| crystal | symmetry | system | functional | remark | magnetic moment [μB per atom] |
|---|---|---|---|---|---|
| monoclinic FeNi$_4$Al intermetallic | C2/m, #12 | (100) face, 15.2 Å thick film | HSE06 | - | 0.96 |
| Co$_3$PtNi$_2$ intermetallic | - | (100)-oriented slab, ≈11-Å-thick layer with the outermost Ni substituted by Fe, indices in the ordered crystal's lattice basis | PBEsol | - | 1.41 |
| tetragonal GdCoSi$_3$ (gadolinium cobalt silicide) | I4mm, #107 | - | PBEsol+SOC | - | 1.36 |
| monoclinic Cs$_2$PuO$_2$Br$_4$ | C2/m, #12 | - | HSE06 | - | 0.22 |
| rhombohedral DyOF | - | (0001) face, 6.3 Å thick film | HSE06 | - | 1.67 |
| rhombohedral MnFe intermetallic | R-3m, #166 | - | OFR2 | - | 0.69 |
| TiCo$_2$Al intermetallic | - | (100)-oriented slab, ≈9-Å-thick layer with the outermost Al substituted by Ga, indices in the ordered crystal's lattice basis | MS0 | doubtful: the cells may be in different spin or electronic states, so their differences needn't come from the stated change | 0.34 |
| trigonal SrRh$_2$O$_6$ (strontium rhodium oxide) | P-31m, #162 | - | r2SCAN | - | 0.44 |